First-principles data

- FrVOF₃ in Pbam: r2SCAN+U ⟨q_Bader⟩(Fr) 0.95 e, ⟨q_Bader⟩(V) 2.24 e, ⟨q_Bader⟩(O) -0.89 e, ⟨q_Bader⟩(F) -0.76 e
- BaP4Te2 in Pnma: r2SCAN+rVV10 linear pressure coefficient of Eg -91.9 meV/GPa, calculated volumetric deformation potential of the energy gap 3.07 eV, calculated direct band gap deformation potential ∂Eg,dir/∂ln V 2.52 eV, bulk modulus −V(∂P/∂V) 33.5 GPa
- Rb₂Ce(BO₃)₂ in R3̄m: r2SCAN meta-GGA E_f -2.77 eV/atom
- FeRh₄CuAl₂ in P4/mmm: r2SCAN meta-GGA unscreened plasma frequency 4.58 eV, RMS Fermi velocity 5.19 ×10⁵ m/s, product of electrical resistivity ρ and carrier mean free path λ 14.7 ×10⁻¹⁶ Ω m², minimum plasma frequency 4.48 eV, maximum plasma energy ħω_p 4.63 eV, resistivity–mean free path product along the best axis 14.6 ×10⁻¹⁶ Ω m²